GGA-PBEsol gives the (010) surface plane of hafnium titanium oxide (HfTiO₄) (P2₁/m) (d_slab = 3.8 Å) an ionization potential (IP) of 7.61 eV.
GGA-PBEsol gives the (100) surface plane of tantalum arsenide (TaAs) (I4₁md) (d_slab = 6.9 Å) an average nearest-neighbour interatomic distance of 2.552 Å, a height difference between the highest and lowest nuclei in the film of 5.598 Å and a closest atom–atom distance of 2.455 Å.
GGA-PBE predicts that the (100) surface plane of O4 Si1 Zr1 (I4̄m2) (d_slab = 3.8 Å) has an ionization potential (IP) of 7.30 eV.
PET-OMat-S (machine-learned potential) predicts that CaAl2PbSi (P3m1) (remark: without LO-TO splitting) has a highest optical phonon frequency at Γ of 330 cm-1.
GGA-PBE predicts that the (010) surface plane of Mo-Mn compound MoMn (Cmmm) (d_slab = 8.5 Å) has a magnetic moment of 0.81 μB/atom.
r²SCAN predicts that the (112̄0) surface plane of B2 N1 P1 (P3m1) (d_slab = 8.6 Å) has an ionization potential (IP) of 4.79 eV.
PET-MAD-S 1.6 (machine-learned potential) predicts that Ag1 Cl1 Cs2 F5 In1 (I4mm) has a ΔH_f of -2.46 eV atom⁻¹.
GGA-PBE gives the (100) surface of LiBeAs (P4/nmm) (5.6 Å film) an E_vac − E_CBM of 3.76 eV.